PBE+D3(BJ) run on ordered Hf0.5Ti0.5Cl4 (P2), uniaxial strain ε = +1.5% along [001] finished: wavenumber of the lowest-lying optical phonon at the Brillouin zone centre (negative if imaginary) = 38.28 cm^-1, average high-frequency dielectric constant = 3.514
PET-OMat-S (machine-learned potential) run on In5P3As2 (R3m) finished: wavenumber of the lowest-lying optical phonon at the Brillouin zone centre (negative if imaginary) = 35.23 cm^-1
DFT-PBEsol run on tetragonal tungsten silicide (I4/mmm), -3.6% (001) biaxial strain (remark: doubtful: differences from other cells or methods may come from unequal k-meshes, smearings or other settings) finished: wavenumber of the lowest-lying optical phonon at the Brillouin zone centre (negative if imaginary) = 302.6 cm^-1
DFT-PBE run on ordered Mg0.5Zn0.5O (P-4m2), +1% (001) biaxial strain finished: wavenumber of the lowest-lying optical phonon at the Brillouin zone centre (negative if imaginary) = 184.9 cm^-1